First-principles data

Cu (fcc) sigma-3 (111)[1-10] symmetric tilt grain boundary containing Ta, one segregated atom for every 0.66 nm² of boundary | GGA-PBEsol (remark: the same calculation in r2SCAN missed its lab check) | ΔE_seg for the most stable segregation site, bulk Cu substitutional reference (negative = attractive) 0.00 eV